Simulation summary

Q: What does r2SCAN meta-GGA give for Mg₃Hg₂ZnS₆ (P3m1, no. 156)?
A: The hole conductivity effective mass (directional harmonic mean) is 0.428 m_0.

Task: estimate the r2SCAN meta-GGA result for ZrV₃C₂N₂ (Pmmm, no. 47).
Answer: mass per unit volume 6.314 g/cm^3, average nearest-neighbor distance ⟨d_NN⟩ 2.085 Å, unit-cell edge length a 2.992 Å, cell length b 4.349 Å, lattice parameter c 5.984 Å and average of the 6 shortest interatomic distances from the V site 2.119 Å

Task: estimate the r2SCAN meta-GGA result for CdThF₆ (Fm3̄m, no. 225) (on the lattice of CaThF6).
Answer: frequency of the lowest Γ-point optical mode (negative values denote imaginary frequencies) 46.35 cm-1, ⟨ε_∞⟩ 1.962, orientationally averaged refractive index in the long-wavelength limit 1.401 and n_e − n_o 0.000

Q: What does mBEEF give for ScZrZn (P4/nmm, no. 129) (on the lattice of ScZrAl)?
A: The near-Fermi-level density of states (DOS, window half-width ≈ 0.2 eV) is 1.087 states/eV per atom.